{"formula": "cubic caesium auride oxide", "sg": "Pm-3m, no. 221", "xc": "BLYP+D3(BJ)", "theoretical band-gap energy [eV]": 0.0}